{"compound": "Mg(0001)/Y2SiO5(001) interface", "method": "r2SCAN+rVV10 with HSE06 band edges", "electron barrier [eV]": 1.72}
{"compound": "MoSi2/Si(111) interface, with interfacial Sc", "method": "r2SCAN with HSE06 band edges", "remark": "this method failed its lab check", "electron barrier [eV]": 0.38, "hole barrier [eV]": 0.74}
{"compound": "P4/mmm BaNb7O9(001)/Pnma Sb2Se3(100)", "method": "r2SCAN+rVV10 with HSE06 band edges", "remark": "this method failed a lab check: a barrier's change between two metals on one substrate", "electron barrier [eV]": 0.03, "hole barrier [eV]": 1.31}
{"compound": "MoIr3 on Ge(110)", "method": "r2SCAN with HSE06 band edges", "remark": "this method failed its lab check", "electron barrier [eV]": 0.28, "hole barrier [eV]": 0.37}
{"compound": "Cd/c-BN(001) interface", "method": "r2SCAN with HSE06 band edges", "remark": "this method failed its lab check", "electron barrier [eV]": 3.38, "hole barrier [eV]": 2.40}
{"compound": "Pmmn Cu3Sn(001)/P-3m1 SrZn2P2(10-11)", "method": "r2SCAN+rVV10 with HSE06 band edges", "remark": "this method failed a lab check: a barrier's change between two metals on one substrate", "electron barrier [eV]": 1.14, "hole barrier [eV]": 0.30}
{"compound": "AuAl2/AlGaSb2(001) interface", "method": "r2SCAN with HSE06 band edges", "remark": "this method failed a lab check: a barrier's change between two contacts on one III–V crystal; this method failed a lab check: a barrier's change between two nitrides or other such compounds on Si or Ge", "electron barrier [eV]": 0.42, "hole barrier [eV]": 0.43}
{"compound": "VH2/Ge(111) interface", "method": "r2SCAN with HSE06 band edges", "remark": "this method failed its lab check", "electron barrier [eV]": 0.72, "hole barrier [eV]": -0.06}
{"compound": "GaN/amorphous DyO0.91N0.39 interface", "method": "r2SCAN with hybrid band edges", "remark": "a learned potential made the glass; this method failed a lab check: barrier for electrons; 4f levels left out", "electron barrier [eV]": 0.576}
{"compound": "Cmcm YGe(010)/Pm-3m BaZrO3(110)", "method": "r2SCAN+rVV10 with HSE06 band edges", "remark": "this method failed a lab check: a barrier's change between two metals on one substrate", "electron barrier [eV]": 0.62, "hole barrier [eV]": 4.06}
{"compound": "Fm-3m HoS(100)/Fm-3m CdO(100)", "method": "r2SCAN+rVV10 with HSE06 band edges", "remark": "this method failed a lab check: a barrier's change between two metals on one substrate; 4f levels left out", "electron barrier [eV]": -1.40, "hole barrier [eV]": 2.28}
{"compound": "P63/mmc C(0001) on F-43m SiGe(110)", "method": "r2SCAN+rVV10 with HSE06 band edges", "remark": "this method failed a lab check: a barrier's change between two metals on one substrate", "electron barrier [eV]": 0.96, "hole barrier [eV]": 0.05}
{"compound": "W/BP(110) interface", "method": "r2SCAN with HSE06 band edges", "remark": "this method failed a lab check: a barrier's change between two contacts on one III–V crystal; this method failed a lab check: a barrier's change between two nitrides or other such compounds on Si or Ge", "electron barrier [eV]": 1.17, "hole barrier [eV]": 0.78}
{"compound": "Co(0001)/NaF(110) interface", "method": "r2SCAN+rVV10 with HSE06 band edges", "electron barrier [eV]": 3.44}
{"compound": "Te in place of Si at the interface of Ti5Si3(10-11) on Si(001)", "system": "1.69×10¹⁴ per cm²", "method": "HSE06", "remark": "a lone dopant may differ; an idealized interface; the same calculation in r2SCAN failed its lab check", "electron barrier [eV]": 0.26, "hole barrier [eV]": 0.89}
{"compound": "amorphous Al0.6Dy0.4O1.5 on 4H-SiC", "method": "r2SCAN with hybrid band edges", "remark": "a learned potential made the glass; this method failed a lab check: barrier for electrons; 4f levels left out", "electron barrier [eV]": 0.821}
{"compound": "AlGaAs2/amorphous La0.9Tm0.1O1.5 interface", "method": "r2SCAN with hybrid band edges", "remark": "a learned potential made the glass; this method failed its lab check; 4f levels left out", "electron barrier [eV]": 1.108, "hole barrier [eV]": 2.237}
{"compound": "YRh2/Si(001) interface", "method": "r2SCAN with HSE06 band edges", "remark": "this method failed its lab check", "electron barrier [eV]": 0.38, "hole barrier [eV]": 0.74}
{"compound": "Pnma SrRuO3(010) on F-43m GaP(100)", "method": "r2SCAN+rVV10 with HSE06 band edges", "remark": "this method failed a lab check: a barrier's change between two metals on one substrate", "electron barrier [eV]": 0.94, "hole barrier [eV]": 1.27}
{"compound": "Ni(111) on HfO2(111) (baddeleyite structure)", "measured": "Ni on HfO2: Schottky barrier for electrons 3.4 eV (ALD film on (100) Si, internal photoemission)", "method": "r2SCAN+rVV10 with HSE06 band edges", "electron barrier [eV]": 2.00}
{"compound": "Pd2As on ZnO(0001)", "method": "r2SCAN with HSE06 band edges", "remark": "this method failed its lab check", "electron barrier [eV]": -0.05, "hole barrier [eV]": 2.55}
{"compound": "GaN/amorphous Ti0.7Nb0.3O1.84N0.2 interface", "method": "r2SCAN with hybrid band edges", "remark": "a learned potential made the glass; this method failed a lab check: barrier for electrons", "electron barrier [eV]": 0.536}
{"compound": "NbN/AlN(0001) interface", "method": "r2SCAN with HSE06 band edges", "remark": "this method failed its lab check", "electron barrier [eV]": 3.26, "hole barrier [eV]": 2.35}
{"compound": "Au/AlN(000-1) interface", "method": "r2SCAN with HSE06 band edges", "remark": "this method failed its lab check", "electron barrier [eV]": 4.64, "hole barrier [eV]": 0.97}
{"compound": "Pb(100)/single-layer InSe junction", "method": "r2SCAN+rVV10 with HSE06 band edges", "remark": "this method failed a lab check: a barrier's change between two contacts, against spectra", "electron barrier [eV]": 0.153, "hole barrier [eV]": 2.259}
{"compound": "Pd3Sn/ZnTe(110) interface", "method": "r2SCAN with HSE06 band edges", "remark": "this method failed its lab check", "electron barrier [eV]": 1.33, "hole barrier [eV]": 0.63}
{"compound": "amorphous Al0.6Sc0.4O1.5 on GaSb", "method": "r2SCAN with hybrid band edges", "remark": "a learned potential made the glass; this method failed its lab check", "electron barrier [eV]": 2.266, "hole barrier [eV]": 3.733}
{"compound": "RhO2 on CdS(0001)", "method": "r2SCAN with HSE06 band edges", "remark": "this method failed its lab check", "electron barrier [eV]": 0.67, "hole barrier [eV]": 1.49}
{"compound": "amorphous B0.8Y0.2O1.5 on GaN", "method": "r2SCAN with hybrid band edges", "remark": "a learned potential made the glass; this method failed a lab check: barrier for electrons", "electron barrier [eV]": 3.799}
{"compound": "HfGe/Si(001) interface", "method": "r2SCAN with HSE06 band edges", "electron barrier [eV]": 0.34, "hole barrier [eV]": 0.78}
{"compound": "ZrSiS/single-layer phosphorene junction", "method": "r2SCAN+rVV10 with HSE06 band edges", "remark": "this method failed a lab check: a barrier's change between two contacts, against spectra", "electron barrier [eV]": 0.84, "hole barrier [eV]": 0.678}
{"compound": "Fm-3m Cu(100)/P42/mnm NiF2(100)", "method": "r2SCAN+rVV10 with HSE06 band edges", "remark": "this method failed a lab check: a barrier's change between two metals on one substrate", "electron barrier [eV]": 2.43, "hole barrier [eV]": 3.56}